clean surface of InGaZnO₄ in the amorphous phase, Cl atom (bonded to Mo, and to In of the surface) of intact adsorbed MoO2Cl2, adsorption density 0.86 nm⁻² by r2SCAN ΔSCF on r2SCAN+rVV10 geometries (remark: its lab check passed, but had no case like this; one small patch, and a learned potential made the glass; partly dissociated, with a bond stretched by over 18%; at best metastable, as a reacted form is lower) -> Cl 2p3/2 core-level binding energy (CLBE, from the surface's pre-adsorption vacuum level, aligned to one measured peak) 204.86 eV
a-HfO₂ (6.7 OH/nm²), Zr atom (in C8H25N4Zr; bonded to 4 N, and to 2 O of the surface) of reacted Zr(NMe2)4 (turned into C8H25N4Zr (with H from the slab, on Hf and O)), adsorption density 0.84 nm⁻² by r2SCAN ΔSCF on r2SCAN+rVV10 geometries (remark: not checked against measurements; one small patch, and a learned potential made the glass; other products may be lower; less sure for a transition metal in a compound) -> core-level Zr 3d5/2 binding-energy shift (relative to Zr bonded to 4 N in gaseous Zr(NMe2)4) 0.62 eV, initial-state part of the Zr 3d5/2 shift (relative to Zr bonded to 4 N in gaseous Zr(NMe2)4) 1.50 eV, final-state (screening) part of the Zr 3d5/2 shift (relative to Zr bonded to 4 N in gaseous Zr(NMe2)4) -0.88 eV